Calculated properties

Compound & Space group & Case & Theory & Result \\
\hline
Ti$_2$Si$_3$C$_5$ & R3m & biaxially strained by +3% in the (0001) plane & GGA-PBE & lattice constant a 3.270 Å; length of lattice vector c 39.08 Å; theoretical density 3.305 g cm⁻³; mean NN distance 1.948 Å; minimum distance from C to its nearest neighbors 1.898 Å; distance from C to its farthest first-shell neighbor 2.083 Å \\
GeSi$_2$O$_6$ & C222 & biaxially strained by +3.6% in the (100) plane & GGA-PBEsol & cell volume per atom 15.2 Å³/atom \\
NbTaC2 & P4/mmm & - & PW91 & cell volume per atom 11.3 Å³/atom \\
GeSi$_4$C$_4$Sn & Imm2 & biaxially strained by -1% in the (001) plane & MACE-MPA-0 (machine-learned potential) & ΔE vs. the undeformed cell 1.832 meV per atom; average in-plane stress (tensile positive) -2.278 GPa \\